Within DFT-PBEsol, a (010) film of HgGa2Se2 (about 9 Å thick ({11-20} on the underlying hexagonal axes), with Te for the outermost Se) is found to have a conduction band minimum below the vacuum level of 4.2 eV.

The (001) surface of La3NPBi (space group P21/m) (9.3 Å film) was studied in hybrid DFT (HSE06), where its conduction band minimum below the vacuum level equals 2.6 eV.

a HgSr2AsSb(010) slab (space group Cmc2_1) (16.7 Å thick film) was studied in DFT-PBEsol, where its conduction band minimum below the vacuum level equals 2.4 eV.

Within HISS, an ordered CdS0.6Te0.4(100) slab (space group Imm2) (4.3 Å thick film) is found to have a conduction band minimum below the vacuum level of 3.3 eV.

a scheelite NbGdO4(001) slab (11.0 Å thick film) was studied in HSEsol, where its conduction band minimum below the vacuum level equals 3.0 eV.

A (100) film of K2MgGeSe4 (about 12 Å thick (on the ordered crystal's own axes)) was studied in DFT (r2SCAN), where its conduction band minimum below the vacuum level equals 3.6 eV.

Within MS1, a CdPb2SeTe2(11-20) slab (space group P3m1) (8.7 Å thick film) is found to have a conduction band minimum below the vacuum level of 3.9 eV.

Within DFT (r2SCAN), a Zn2Fr2Te3(010) slab (space group C2/m) (4.5 Å thick film) (remark: doubtful: the cells may differ in a second way, such as a distortion that only some of them made, so their differences needn't come from the stated change) is found to have a conduction band minimum below the vacuum level of 1.9 eV.

a Pb4AsI5(100) slab (space group C2/m) (9.6 Å thick film) was studied in hybrid DFT (HSE06), where its conduction band minimum below the vacuum level equals 3.9 eV.

an ordered Si0.5Ge0.25Sn0.25(010) slab (space group Fmm2) (9.7 Å film with H-terminated surfaces) was studied in DFT-PBEsol, where its conduction band minimum below the vacuum level equals 3.8 eV.

The (100) surface of BaMg2O3 (space group Immm) (8.9 Å film) was studied in DFT (r2SCAN), where its conduction band minimum below the vacuum level equals 1.5 eV.

Within r2SCAN+D3(BJ), a sheet of Bi2Sb4STe8 (space group Cm) (2 layers) (remark: doubtful) is found to have a conduction band minimum below the vacuum level of 4.4 eV.

a V2TiBaO8(10-10) slab (space group P-3m1) (14.3 Å thick film) was studied in vdW-DF3-opt1, where its conduction band minimum below the vacuum level equals 5.4 eV.

Within optPBE-vdW, a Zn2Cd3S2Se3(11-20) slab (space group R3m) (4.1 Å thick film) is found to have a conduction band minimum below the vacuum level of 4.0 eV.

Within MGGAC, a sheet of SnI2 (space group C2/m) (N = 2 layers) is found to have a conduction band minimum below the vacuum level of 3.5 eV.

Within DFT (r2SCAN), an ordered Rb0.5K2.5As(11-20) slab (space group P3m1) (8.7 Å thick film) is found to have a conduction band minimum below the vacuum level of 2.1 eV.

Within GAM, the (110) surface of Ba2CdP2 (space group Cmc21) (12.9 Å film) is found to have a conduction band minimum below the vacuum level of 1.9 eV.

The (010) surface of KBr2 (space group C2/m) (9.8 Å film) was studied in DFT-PBEsol, where its conduction band minimum below the vacuum level equals 4.0 eV.

Within DFT (LDA), the (11-20) surface of Cd4HgSTe4 (space group R3m) (6.8 Å film) is found to have a conduction band minimum below the vacuum level of 4.2 eV.

Within DFT-PBEsol, a GeSiC(110) slab (space group I4_1md) (14.2 Å thick film) is found to have a conduction band minimum below the vacuum level of 5.0 eV.

A sheet of Sn2TeSe6 (space group C2/m) (N = 2 layers) was studied in HSE06+D3, where its conduction band minimum below the vacuum level equals 4.9 eV.

A (110) film of ZrPbF6 (ca. 9 Å thick, outermost fluorine exchanged for bromine) was studied in DFT-PBEsol, where its conduction band minimum below the vacuum level equals 3.7 eV.

Within DFT-PBEsol, a TiSnO3(010) slab (space group P2_1/m) (7.5 Å thick film) is found to have a conduction band minimum below the vacuum level of 3.3 eV.

Within hybrid DFT (HSE06), an ordered Mg0.5Cd0.5S(010) slab (space group Pna2_1) (12.2 Å thick film) is found to have a conduction band minimum below the vacuum level of 3.5 eV.

Within SOGGA, an ordered Sn0.5Ge0.5(100) slab (space group P2_1) (12.6 Å film with H-terminated surfaces) is found to have a conduction band minimum below the vacuum level of 4.1 eV.

a SnAuLa(110) slab (space group F-43m) (4.9 Å thick film) was studied in TASK, where its conduction band minimum below the vacuum level equals 2.3 eV.

Within DFT (r2SCAN), a HfGa2CdO6(11-20) slab (space group P-3m1) (6.8 Å thick film) is found to have a conduction band minimum below the vacuum level of 3.6 eV.

A (010) film of LaPTe (ca. 8 Å thick, in the ordered crystal's own setting) was studied in hybrid DFT (HSE06), where its conduction band minimum below the vacuum level equals 4.2 eV.

an Al2Ga2P3As(11-20) slab (space group P3m1) (9.7 Å thick film) was studied in HISS+SOC, where its conduction band minimum below the vacuum level equals 3.7 eV.

Within HSE06@PBE, a sheet of MoWSSe3 (space group P2_1/m) (N = 2 layers) is found to have a conduction band minimum below the vacuum level of 3.3 eV.

Within DFT (LDA), a TlYGeBr6(11-20) slab (space group P312) (3.6 Å thick film) (remark: doubtful: the cell's symmetry or starting geometry may have kept it from a lower structure) is found to have a conduction band minimum below the vacuum level of 4.2 eV.

a barytocalcite CaBaC2O6(010) slab (5.2 Å thick film) was studied in BEEF-vdW, where its conduction band minimum below the vacuum level equals 2.8 eV.